Computed values

## hexagonal-diamond Ge [P63/mmc], +1.2% biaxial strain in the (10-10) plane
DFT-PBEsol results
E(ε) − E(0): 3.311 meV per atom
mean in-plane stress (negative in compression): 1.871 GPa

## WTi3CN3 [P3m1], +0.5% uniaxial strain along [11-20]
GFN1-xTB (tight binding) results
E(ε) − E(0): 0.392 meV per atom
stress along the uniaxial loading direction (positive for tension): 2.099 GPa

## ordered Sn0.5Si0.5O2 [P21/c], +2.4% equibiaxial strain in (001), other strain components zero
rigid-ion Morse (force field) results
E(ε) − E(0): 20.26 meV per atom
mean in-plane stress (negative in compression): 12.48 GPa

## cubic bismuth stannate, +2% [001] uniaxial strain, lateral dimensions fixed
DFT-PBE results
E(ε) − E(0): 4.020 meV per atom
stress along the uniaxial loading direction (positive for tension): 4.861 GPa

## inverse spinel magnesium gallate [Imma], under uniaxial strain of -0.8% in the [010] direction
DFT (r2SCAN) results
E(ε) − E(0): 0.575 meV per atom
stress along the uniaxial loading direction (positive for tension): -2.280 GPa

## CoNi3Ge2Si2 [P4mm], -0.8% uniaxial strain along [001]
SevenNet-0 (machine-learned potential) results
E(ε) − E(0): 0.697 meV per atom
stress along the uniaxial loading direction (positive for tension): -2.279 GPa

## 2H-LiNbS2, under uniaxial strain of -3.6% in the [11-20] direction
vdW-DF results
E(ε) − E(0): 11.79 meV per atom
stress along the uniaxial loading direction (positive for tension): -6.467 GPa

## Hf1 N5 Ti2 V2 [R3m], (0001) in-plane biaxial strain of +0.8%
SevenNet-l3i5 (machine-learned potential) results
E(ε) − E(0): 1.749 meV per atom
mean in-plane stress (negative in compression): 3.627 GPa

## Al2 Bi1 La1 O6 [R32], +1.5% equibiaxial strain in (0001), other strain components zero
CHGNet 0.3.0+D3(BJ) (machine-learned potential) results
E(ε) − E(0): 6.558 meV per atom
mean in-plane stress (negative in compression): 6.382 GPa

## Ti3SeS2 [P-6m2], -1% uniaxial strain along [0001]
DFT-PBE results
E(ε) − E(0): 1.397 meV per atom
stress along the uniaxial loading direction (positive for tension): -2.606 GPa

## β-B2HfO5, applied [001]–[010] shear of +6.75%
DFT-PBE results
E(ε) − E(0): 18.11 meV per atom
shear stress σ_s: 9.877 GPa

## Mg1 O3 Zn2 [Cm], (001) in-plane biaxial strain of +1.5%
rigid-ion Morse (force field) results
E(ε) − E(0): 2.544 meV per atom
mean in-plane stress (negative in compression): 2.290 GPa

## beta-gallium selenide, +2.4% equibiaxial strain in (0001), other strain components zero
CHGNet 0.3.0+D3(BJ) (machine-learned potential) results
E(ε) − E(0): 7.988 meV per atom
mean in-plane stress (negative in compression): 1.894 GPa

## As3 B1 Ga2 [P3m1], (10-10) in-plane biaxial strain of +1.2%
PBE+D3 results
E(ε) − E(0): 2.984 meV per atom
mean in-plane stress (negative in compression): 1.982 GPa

## wurtzite Si0.5Ge0.5 [P63mc], +3% equibiaxial strain in (0001), other strain components zero
GFN1-xTB (tight binding) results
E(ε) − E(0): 21.47 meV per atom
mean in-plane stress (negative in compression): 4.501 GPa

## K2TaNbO6 [P4/mmm], +1% biaxial strain in the (110) plane
DFT-PBE results
E(ε) − E(0): 2.940 meV per atom
mean in-plane stress (negative in compression): 3.543 GPa